First-principles data

We ran transition-state theory on r2SCAN+rVV10 on the reaction O-Hf(NEtMe)3* + iPrOH → O-Hf(NEtMe)2(OiPr)* + HNEtMe (co-reactant's ligand exchange; following O-H* + Hf(NEtMe)4 → O-Hf(NEtMe)3* + HNEtMe; the grafted Hf is bonded to one O and one OH of the surface) on α-cristobalite SiO2(101) with 4.9 single silanols per nm² (1.63 nm² cell) (remark: this method missed its lab check on barriers; the products lie above the transition state) and found that its common logarithm of the rate constant in s⁻¹ for the adsorbed reactant to cross the barrier at 100 °C is 10.1, its common logarithm of the rate constant in s⁻¹ for the adsorbed reactant to cross the barrier at 200 °C is 10.7, its common logarithm of the rate constant in s⁻¹ for the adsorbed reactant to cross the barrier at 300 °C is 11.1 and its common logarithm of the rate constant in s⁻¹ for the adsorbed reactant to cross the barrier at 400 °C is 11.3.